Computed values

We ran r2SCAN meta-GGA on the Mg$_{3}$Sr$_{4}$Zn$_{2}$ (110) surface (C2/m) (8.5 Å slab) and found that its nearest-neighbor distance averaged over all atoms is 3.015 angstrom, its slab thickness between the outermost nuclei is 7.772 angstrom and its shortest interatomic distance d$_{min}$ is 2.740 angstrom.

We ran r2SCAN meta-GGA on the Ir$_{4}$Mo$_{5}$Ni (110) surface (P4/mmm) (7.7 Å slab) and found that its nearest-neighbor distance averaged over all atoms is 2.598 angstrom, its slab thickness between the outermost nuclei is 5.675 angstrom and its shortest interatomic distance d$_{min}$ is 2.437 angstrom.